crystal; system; theory; remark; ΔG(separated reactants → product complex) at 25 °C [kJ/mol]
F⁻-induced Si–Ge bond scission in the SiGe model cluster SiH(GeH3)F-GeH3 in water; 3 additional explicit water molecules, 1 M etchant, associative mechanism; LC-ωPBE-D3(BJ)/SMD//B3LYP-D4; this method missed its lab check; -69.7